First-principles data

| Compound | Space group | System | Theory | Remark | Surface formation energy [J/m²] |
|---|---|---|---|---|---|
| Ga2AlB2P5 | Cm | (010) surface, 3.5 Å film | DFT (r2SCAN) | - | 0.72 |
| Sc4GaC2Sb(11-20) | P-6m2, no. 187 | 6.6 Å thick | hybrid DFT (HSE06) | doubtful: it includes the strain energy of another functional's geometry | 1.37 |
| CrRh3(111) | Pm-3m, no. 221 | 6.5 Å thick | DFT-LDA | doubtful: it includes the strain energy of another functional's geometry | 2.80 |
| TaNb3C2(010) | Pmn2_1, no. 31 | 10.9 Å thick | DFT (PBEsol) | - | 3.47 |
| orthorhombic GdF3(010) | - | 10.4 Å thick | N12 | doubtful: it includes the strain energy of another functional's geometry | 0.46 |
| SrPdAl3 | I4mm | (100) surface, 8.7 Å film | mBEEF | doubtful: it includes the strain energy of another functional's geometry | 1.02 |
| LaNiCu2 | P-1 | (001) surface, 18.0 Å film | DFT (r2SCAN) | - | 1.21 |
| Ti3MoPt(001) | Cmcm, no. 63 | 8.8 Å thick | EAM (force field) | - | 1.65 |